Calculated properties

## O vacancy in low-density a-InGaZnO$_{4}$ (density 4.75 g/cm³), per-site values, averaged
HISS results
remark: a learned potential made the glass; not checked against measurements
minimum single-hop barrier for vacancy migration, q = +2: 0.72 eV